DFT results

compound; space group; functional; magnetization M [μB/atom]
CaFeN2 (calcium iron nitride); Fdd2; r2SCAN; 0.00